Pd2Ge3 (Pnma), Co incorporated on the Pd sublattice (6-fold site), dopant: Co, 12.5%; r2SCAN+rVV10; DOS within ~0.4 eV of E_F: 0.297 states/eV per atom
MoRu2Si (P4/mmm), neutral Mo-on-Si antisite defect, 32 atoms per supercell; GGA-PBEsol; DOS within ~0.4 eV of E_F: 0.591 states/eV per atom
Ga3AlSiO8 (Cm), N substituting for O (site 6 of 8), 1 in 16; TM; net magnetic moment of the simulation cell (spin only): 1 μ_B; maximum local spin moment: 0.515 μ_B
Zr3PtNi2Zn3 (P31m), neutral Zn-on-Ni antisite defect, 27 atoms per supercell; HSE06; DOS within ~0.4 eV of E_F: 0.521 states/eV per atom
HfCo6Zn5, (010) surface slab, ≈12-Å-thick layer, film plane {110} in the underlying cubic frame; N12; E_vac − E_F: 4.31 eV
LaAuZnAs2 (P3m1), Cd incorporated on the Zn sublattice, 1 out of 9; r²SCAN; unit-cell parameter a: 4.353 Å; c lattice constant: 7.003 Å; mean distance between the dopant and its 4 nearest neighbours: 2.737 Å; ΔV_atom/V_atom: 0.730 %
LaBiO3 (R-3), (0001) facet, slab thickness = 9.9 Å; vdW-DF-cx; ionisation energy: 1.72 eV
YTaGe (I4/mmm), Hf incorporated on the Ta sublattice, 1 out of 10; GGA-PBEsol; substitution energy: -0.22 eV
Nb2Mn2FeAl (Cmcm); r²SCAN; bulk modulus B: 139 GPa
La2Rh2Zn (C2/c), (0 0 1) facet, slab thickness = 3.8 Å; HSE06 (remark: doubtful: it includes the strain energy of another functional's geometry); surface energy: 1.12 J m-2
Mo2S2SeTe (P3m1), neutral S vacancy (site 2 of 2), relative to the pure elements, supercell of 24 atoms; PET-OMat-S+D3(BJ) (machine-learned potential); defect formation energy: 3.73 eV
Ga3BiSb2Se6Te3 (P31m); PET-OMAD-S (machine-learned potential) (remark: doubtful: it includes the strain energy of another functional's geometry); ΔH_mix relative to GaSbSe2Te (P3m1) and GaBiSe2Te (P3m1): -0.607 meV atom⁻¹